Calculated properties

RhLiZnGa in Pm, ε_[001] = +2.25%, uniaxial
functional: HSE
computed bandgap: 0.00 eV

indium(II) selenide (InSe) in C2/m, ε_[100] = +1%, uniaxial
functional: rSCAN
computed bandgap: 1.51 eV
lab value: unstrained InSe (phase not stated): band gap = 1.2 eV (direct, bulk)